PtSnSe [Pca21] by r²SCAN → volume 21 Å³ per atom